First-principles data

With HSE, we obtain for neutral interstitial strontium in Sr2NiH5 in I4mm, no. 107 (32-atom cell, from the pure elements) (remark: doubtful: it includes the strain energy of another functional's geometry) a formation energy E_f of 1.6 eV.

Calculations on a neutral tin monovacancy (site 1 of 2) in MgZnSn3O8 in Cm, no. 8 (26-atom cell, from the pure elements) with HSE yield a formation energy E_f of 10.6 eV.

Calculations on a neutral germanium-on-tin antisite defect in SnGeSi4 in I-4m2, no. 119 (30-atom cell, from the pure elements) with r2SCAN+SOC yield a formation energy E_f of -0.4 eV.

Calculations on a neutral rhodium monovacancy (next to 12 Rh) in FeRh4 in I4/mmm, no. 139 (25-atom cell, Rh-rich) with PET-OMat-S (machine-learned potential) (remark: not the ground state) yield a formation energy E_f of 1.7 eV.